Calculated properties

Crystal; Theory; Remark; lg(k_fwd/s⁻¹) at 200 °C; lg(k_fwd/s⁻¹) at 300 °C; lg(k_fwd/s⁻¹) at 400 °C; 300 °C reverse rate constant per site at unit coverages, log10(k/s⁻¹)
the reaction HCO* → CH* + O* on Ru(10-11); harmonic transition-state theory on rev-vdW-DF2; this method missed its lab check on barriers; 7.3; 8.3; 9.1; -3.7
Mo(CO)2(NO)* fragmentation step giving Mo(CO)2* + NO* on an Mo(111) slab; harmonic transition-state theory on optB88-vdW//rev-vdW-DF2; the same calculation in rev-vdW-DF2 missed its lab check on barriers; 9.3; 9.9; 10.4; 11.1